## TiAuZn4 (P6/mmm), on the lattice of ZrAuZn4
r²SCAN results
ρλ figure of merit for c-axis transport: 9.372 10⁻¹⁶ Ω m²